First-principles data

Crystal	Case	Method	Remark	C_Q (e²qQ/h) of ²H [MHz]	Electric field gradient asymmetry parameter
amorphous InGaZnO4 (cooled at 3 K/ps)	H atom (neighbours Zn at 1.58 Å (which has 3 O), Ga at 1.99 Å (4 O); nearest O at 2.45 and 2.46 Å) at an O vacancy holding one H (charge -1; as H on metal; the missing O was bonded to 1 Ga and 3 Zn; nearest metals Zn at 2.0 Å, Ga at 2.0 Å, In at 2.1 Å, Zn at 2.8 Å and Ga at 2.9 Å)	HSE06 on r2SCAN geometries	such values missed their lab check, which had only other elements; a learned potential made the glass; metals trap two of the electrons, and in HSE06 such forms are almost never as stable as charge +1	0.057	0.42